Simulation summary

PET-OMat-S (machine-learned potential) gives orthorhombic BeSiN2 in Pna21 (+0.8% biaxial strain in the (001) plane) a ΔE vs. the undeformed cell of 1.976 meV/atom and an average in-plane stress (tensile positive) of 4.583 GPa. HSE06 gives Cu4SnSb in C2/m (on the lattice of Au4SnSb) a calculated band-gap energy of 0.0 eV.